DFT results

[HSE] ordered Al0.5In0.5As0.25Sb0.75 in Cmm2 (remark: doubtful: it includes the strain energy of another functional's geometry): excess enthalpy over a mechanical mixture of P-43m Al4AsSb3 and P-43m In4AsSb3 = 9.495 meV atom⁻¹